Tl2TiCl2Br4 [C2/m], (110) surface, 11.5 Å film | HISS+SOC (remark: doubtful: it includes the strain energy of another functional's geometry) | surface energy 0.03 J/m²
MnFeSi$_2$ [P2$_1$], (100) facet, slab thickness = 8.9 Å | PET-OMat-S (machine-learned potential) | surface energy 2.13 J/m²